Calculated properties

Compound  System  Method  Remark  Result
otherwise H-passivated Si(001)-2×1 surface  reaction P(SiH3)3(g) → P(SiH3)2* + SiH3* (dissociative adsorption) at the two atoms of one dimer (bare Si and bare Si), surface supercell of 2.36 nm²  r²SCAN+rVV10  -  change in activation energy on including ZPE, with the adsorbed state as the initial state -0.03 eV; zero-point vibrational contribution to the energy of the activated complex, relative to the separated reactants 0.03 eV; ZPE correction to the adsorption energy of the unreacted adsorbed state 0.05 eV; change in zero-point energy from the separated reactants to the product 0.04 eV
Ge(100)-(2×1):H with one H per dimer atom  etch step (*Ge)2(*GeH)GeF + HCl(g) → (*Ge)(*GeH)GeClF + *GeH (HCl breaking the Ge-Ge back bond), in-plane cell area of 1.28 nm²  r²SCAN+rVV10  -  ΔE$_{ZPE}$, adsorbed reactant to TS -0.09 eV; zero-point energy difference, transition state minus isolated reactants -0.04 eV; zero-point energy correction to the adsorption energy prior to reaction 0.05 eV; ΔZPE_rxn (separated reactants → product) 0.04 eV
otherwise H-passivated Si(001)-2×1 surface  reaction SnH3* → SnH* + H2(g) (elimination from an adsorbed fragment; the group's H leaves with one of its own H atoms) at the two atoms of one dimer (Ge-SnH3 and Ge-H), surface supercell of 2.36 nm²  r²SCAN+rVV10  the surface rearranged as it relaxed  E$_{ZPE}$(TS) − E$_{ZPE}$(initial state) -0.08 eV; change in zero-point energy on reaction to the separated products -0.11 eV
H-covered 4H-SiC(0001) with bilayer steps, apart from the reacting sites  reaction CH3Cl(g) → CH3* + Cl* (dissociative adsorption; CH3 goes to the C atom and Cl to the Si atom) at an atom of a step's edge and a top atom bonded to it (bare C and bare Si), surface supercell of 2.62 nm²  r²SCAN+rVV10  -  change in activation energy on including ZPE, with the adsorbed state as the initial state -0.11 eV; zero-point vibrational contribution to the energy of the activated complex, relative to the separated reactants -0.06 eV; ZPE correction to the adsorption energy of the unreacted adsorbed state 0.05 eV; change in zero-point energy from the separated reactants to the product 0.10 eV
α-cristobalite SiO$_{2}$(101) with 4.9 Q3 silanols (single Si-OH) per nm²  reaction O-Hf(NEt2)3* + H2O + H2O → O-Hf(NEt2)2(OH)* + HNEt2 + H2O (co-reactant's ligand exchange; following O-H* + Hf(NEt2)4 → O-Hf(NEt2)3* + HNEt2; the grafted Hf is bonded to one O and one OH of the surface), surface supercell of 1.63 nm²  r²SCAN+rVV10  -  change in activation energy on including ZPE, with the adsorbed state as the initial state -0.08 eV; zero-point vibrational contribution to the energy of the activated complex, relative to the separated reactants 0.13 eV; zero-point correction to the co-adsorption energy of both molecules before reaction 0.21 eV
β-Si$_{3}$N$_{4}$(0001) slab capped with 6.0 OH/nm² and 6.0 NH/nm²  etch step (*N)2(*NH)SiF + H2O(g) → (*N)(*NH)SiF(OH) + *NH (H2O breaking the Si-N back bond (to *N)), in-plane cell area of 1.50 nm²  r²SCAN+rVV10  the saddle covers only a later part of the step; the saddle may be that of another motion; the surface is metastable, as it has a lower form  ΔE$_{ZPE}$, adsorbed reactant to TS -0.02 eV; zero-point energy difference, transition state minus isolated reactants 0.07 eV